First-principles data

4H-silicon carbide, Al$_{Si}$-B$_{C}$ pair, 4H polytype, charge +1, spin 1/2, on the hexagonal site of Si and the quasi-cubic site of C, about Cs symmetry, nucleus: Si with 3 C at 1.86 to 1.90 Å and 1 B at 1.96 Å, 1.96 Å from the atom with the most spin, mean of 2 alike
functional: r2SCAN on HSE06 geometries
remark: this charge is never the stable one; probably depends on the cell's size; a mean over unlike nuclei or directions
spin density integrated over the atom's Voronoi cell: 0.023 electrons

ferroelectric orthorhombic hafnium dioxide, N$_{O}$-N$_{O}$ pair, charge +3, spin 1/2, on the O site with 3 Hf at a mean 2.10 Å and the O site with 4 Hf at a mean 2.18 Å, about C1 symmetry, nucleus: Hf with 5 O at 1.96 to 2.16 Å and 2 N at 2.24 to 2.40 Å, 2.4 Å from the atom with the most spin
functional: DD-PBE0 on HSE06 geometries
remark: the electron may be partly the host's own
spin density integrated over the atom's Voronoi cell: 0.051 electrons